[r2SCAN] ordered AlAs0.2Sb0.8 (No. 160) (remark: without LO-TO splitting): ω_max(Γ) = 359 1/cm
[PBEsol] SnSi7C2Ge6 (No. 44): average DOS within approximately ±0.4 eV of the Fermi level = 0.228 states/eV per atom
[r2SCAN+D3(BJ)] Ga2AgLiSe4 (No. 121) (remark: doubtful): directionally averaged hole effective mass (harmonic mean) = 0.445 m0
[MS-B86bl] MoW3Si2C6 (No. 156): average DOS within approximately ±0.4 eV of the Fermi level = 0.473 states/eV per atom
[PBEsol] silver(II) sulfate (No. 2), (010) plane strained biaxially by +1.5%: average volume per atom = 14.3 Å^3/atom
[HSE06] IrCaN (No. 131) (remark: doubtful: it relaxed to a cell whose proportions differ from the given one's by over 8%): average volume per atom = 16.6 Å^3/atom
[r2SCAN] CuAcF6 (No. 12), pressure: 2.5 GPa: total magnetic moment per atom = 0.00 μ_B/atom
[r2SCAN+rVV10] lead selenide (No. 186): softest optical mode frequency at q = 0 (negative if unstable) = 17.72 1/cm
[HSE06] BaPbHf2O6 (Imm2): calculated band-gap energy = 4.89 eV
[HISS] CoBaS2O8 (No. 12): softest optical mode frequency at q = 0 (negative if unstable) = -243.6 1/cm
[rVV10] Mg4Zn3Ga (P4/mmm) (remark: doubtful: it includes the strain energy of another functional's geometry): ΔEf = -0.09 eV/atom
[HISS+SOC] ordered Ta3Te1.5S0.5 (No. 38) (remark: doubtful): average DOS within approximately ±0.2 eV of the Fermi level = 0.421 states/eV per atom